Computed values

With r2SCAN, we obtain for the neutral Ga vacancy in Hf5Ga2Sb in Fmmm (32-atom supercell, elemental reference states) a formation energy E_f of 2.92 eV.